{"formula": "rhombohedral ordered Cd0.75Mg0.25S0.75Te0.25", "sg": "R3m", "xc": "GGA-PBEsol", "bulk elastic modulus [GPa]": 53}